Computed values

DFT-PBE run on tetragonal Sr2BiNbO6 (space group P4/mmm) finished: average DOS within approximately ±0.2 eV of the Fermi level = 0.133 states/eV per atom
revTPSS run on orthorhombic W2CoPt (space group Pmm2), at 8 GPa finished: average DOS within approximately ±0.2 eV of the Fermi level = 0.538 states/eV per atom, average band velocity magnitude at EF = 4.704 10⁵ m/s
PW91 run on trigonal TaNbC2 (space group P-3m1) finished: average DOS within approximately ±0.2 eV of the Fermi level = 0.210 states/eV per atom
DFT-PBE run on trigonal EuSnN2 (space group P3m1), under biaxial strain of -1% in the (10-10) plane finished: average DOS within approximately ±0.2 eV of the Fermi level = 1.093 states/eV per atom, average band velocity magnitude at EF = 0.872 10⁵ m/s, spin polarisation near the Fermi level = 88.47 %, highest spin moment of any atom = 6.332 μB, strain energy = 1.256 meV per atom, ⟨σ∥⟩ (tension positive) = -1.033 GPa
DFT-PBEsol run on monoclinic Zr3PtSi4 (space group Pm) finished: average DOS within approximately ±0.2 eV of the Fermi level = 0.498 states/eV per atom
DFT (LDA) run on orthorhombic PtNiCu2Al4 (space group Pmmm), -3% (001) biaxial strain, out-of-plane dimension fixed finished: average DOS within approximately ±0.2 eV of the Fermi level = 0.239 states/eV per atom
r2SCAN+SOC run on trigonal TiSSe (space group P3m1) finished: average DOS within approximately ±0.2 eV of the Fermi level = 0.183 states/eV per atom, average band velocity magnitude at EF = 3.524 10⁵ m/s
DFT (LDA) run on orthorhombic TaTi3Si4 (space group Pmmm), +0.8% uniaxial strain parallel to [100] finished: average DOS within approximately ±0.2 eV of the Fermi level = 0.574 states/eV per atom, strain energy = 0.485 meV per atom, uniaxial stress σ (positive in tension) = 1.242 GPa